[SevenNet-0 (machine-learned potential)] Cu2Ag3PdSn2 (Pm): energy of mixing from Cu3Ag3Sn2 and Ag3Pd3Sn2 in the Pmm2 structure = -14.20 meV/atom